Q: What does HISS give for monoclinic SnZnCu2S2Se2 [C2, monoclinic]?
A: The calculated E_gap is 1.55 eV.